Simulation summary

crystal, system, method, remark, result
"aqueous conversion of [Hf(C4H3O6)(OH)2(H2O)]⁻ (distorted octahedral, singlet, ligand bound by 1 alcohol O and 2 carboxyl O, protonated at alcohol O) to [Hf(C4H4O6)(OH)3]⁻ (octahedral, singlet, ligand bound by 1 alcohol OH and 2 carboxyl O, protonated at alcohol O and coordinated alcohol O)", "balanced by liquid water; ligand, in any protonation state: L-tartrate", r2SCAN-D4/SMD//B3LYP-D4 with no outer waters, not checked against measurements, standard Gibbs energy change at 25 °C 5.4 kJ/mol
"one Au atom on suspended graphene with a H-saturated double vacancy, each of its 4 edge atoms bearing one H", "adatom at its adsorption site, supercell with 74 sheet atoms", r2SCAN+rVV10, -, work function (on the atom's side) 4.49 eV
bare MgO(100), "C atom (bonded to 3 H and Al, and to Mg of the surface) of intact adsorbed AlMe3, coverage 0.71 per nm²", r2SCAN on r2SCAN+rVV10 geometries, -, "Bader charge of C (ground state) -0.77 e; Bader charge of C (with the core hole, counting its charge) -1.42 e; adsorbate's gain of Bader electrons with the core hole (which overstates the charge transfer) 0.11"
electron-attachment-induced cleavage of vapor-phase AsFCl into neutral AsCl and the atomic fluorine anion, -, r2SCAN-D4//ωB97X-D3(BJ), not checked against measurements, thermochemical threshold energy at 0 K 1.11 eV